DFT results

## GeSn3O8 [Pmmm]
evGW@r2SCAN results
computed minimum direct band gap: 3.274 eV

## monoclinic Pb6SeTe5 [C2/m, no. 12]
HSE06 results
remark: doubtful
harmonic mean of the directional hole effective masses: 0.127 m0

## Fe5Ga [C2/m], +1.6% uniaxial strain along [010]
r²SCAN results
net magnetic moment μ: 2.10 μB/atom

## rhombohedral LaAlO3 [R-3c], -1% uniaxial strain along [11-20]
r²SCAN results
a: 5.361 Å
unit-cell parameter c: 13.14 Å
D_calc: 6.559 g/cm^3
⟨dNN⟩: 2.024 Å
shortest O–neighbor distance in the first coordination shell: 1.893 Å
maximum distance from O to its first-shell neighbors: 1.906 Å
experiment: unstrained LaAlO3 (perovskite, R-3c): density 6.532 g/cm³ (from unit-cell volume); unstrained LaAlO3 (rhombohedral perovskite, R-3c): a = 3.791 Å (pseudocubic cell)

## Zr2GaP [R-3m]
HSE12 results
lowest ω_opt(Γ) (< 0 if imaginary): 153.2 cm⁻¹

## rhombohedral Si2CGe [R3m, no. 160]
PBEsol results
cell volume per atom: 14.8 Å³ per atom

## tetragonal ordered Cs1.5Rb0.5Te [P-4m2, no. 115]
LDA results
ε(0): 5.9

## defect chalcopyrite CdGa2S4 [I-4, no. 82]
PBEsol results
compression modulus: 41 GPa